Simulation summary

transition-state theory on rev-vdW-DF2//r²SCAN+rVV10 gives the reaction GaCH3(g) + H* → GaH(CH3)* (insertion in a surface bond) at a surface Ge atom next to Si on (001)-oriented silicon with a chemisorbed hydrogen adlayer (2×1 reconstruction) (cell area 2.36 nm²) (remark: not checked against measurements) a lg(r/s⁻¹) per vacant site for reaction from the gas phase at 400 °C and 1 Torr of 1.2, a lg(r/s⁻¹) per vacant site for reaction from the gas phase at 600 °C and 1 Torr of 1.6, a lg(r/s⁻¹) per vacant site for reaction from the gas phase at 800 °C and 1 Torr of 2.0, a lg(r/s⁻¹) per vacant site for reaction from the gas phase at 1000 °C and 1 Torr of 2.2, a log_10 k(400 °C) for barrier crossing by the adsorbed reactant (k in s⁻¹) of 6.7 and a log_10 k(600 °C) for barrier crossing by the adsorbed reactant (k in s⁻¹) of 8.0.
transition-state theory on rev-vdW-DF2//r²SCAN+rVV10 predicts that the etch step (*O)2(*SiCl)SiCl + HCl(g) → (*O)(*SiCl)SiCl2 + *OH (HCl breaking the Si-O back bond; O inserted in two of its back bonds) on Si(100)-(2×1), with one Cl on each dimer atom (1.18 nm² cell) (remark: r2SCAN+rVV10 missed its lab check on barriers) has a log10 of the rate of passage through the TS in s⁻¹ per free site from the gas-phase reactant at 1 Torr and 25 °C of -16.8, a log10 of the rate of passage through the TS in s⁻¹ per free site from the gas-phase reactant at 1 Torr and 250 °C of -8.5, a log10 of the rate of passage through the TS in s⁻¹ per free site from the gas-phase reactant at 1 Torr and 600 °C of -3.9, a log10 of the forward rate constant (s⁻¹) at 25 °C, starting from the adsorbed reactant of -11.0 and a log10 of the forward rate constant (s⁻¹) at 250 °C, starting from the adsorbed reactant of -1.9.
transition-state theory on rev-vdW-DF2//r²SCAN+rVV10 gives the etch step (*O)3TiF + HCl(g) → (*O)2TiClF···*OH (HCl adding across the Ti-O back bond; Ti in place of the reacting Si atom) on α-cristobalite SiO2(101) with 4.9 single silanols per nm² (1.63 nm² cell) (remark: r2SCAN+rVV10 missed its lab check on barriers) a log10 of the rate of passage through the TS in s⁻¹ per free site from the gas-phase reactant at 1 Torr and 25 °C of 0.6, a log10 of the rate of passage through the TS in s⁻¹ per free site from the gas-phase reactant at 1 Torr and 250 °C of 1.4, a log10 of the rate of passage through the TS in s⁻¹ per free site from the gas-phase reactant at 1 Torr and 600 °C of 2.0, a log10 of the forward rate constant (s⁻¹) at 25 °C, starting from the adsorbed reactant of 3.1, a log10 of the forward rate constant (s⁻¹) at 250 °C, starting from the adsorbed reactant of 7.0 and a log10 of the forward rate constant (s⁻¹) at 600 °C, starting from the adsorbed reactant of 9.1.
transition-state theory on HSE06-D3(BJ)//r²SCAN+rVV10 predicts that the etch step (*N)2(*NH)SiF + H2O(g) → (*N)2SiF(OH)···*NH2 (H2O adding across the Si-N back bond (to *NH)) on Si3N4(0001) (β phase) covered by NH2 at 6.0 per nm² and NH at 6.0 per nm² (1.50 nm² supercell) (remark: r2SCAN+rVV10 missed its lab check on barriers) has a lg(r/s⁻¹) per free surface site at 25 °C, starting from the gas at a pressure of 1 Torr of -20.3, a lg(r/s⁻¹) per free surface site at 250 °C, starting from the gas at a pressure of 1 Torr of -11.0, a lg(r/s⁻¹) per free surface site at 600 °C, starting from the gas at a pressure of 1 Torr of -5.9, a base-10 logarithm of the forward rate constant in s⁻¹ at 25 °C, with the adsorbed state as the initial state of -16.7, a base-10 logarithm of the forward rate constant in s⁻¹ at 250 °C, with the adsorbed state as the initial state of -4.8 and a base-10 logarithm of the forward rate constant in s⁻¹ at 600 °C, with the adsorbed state as the initial state of 1.4.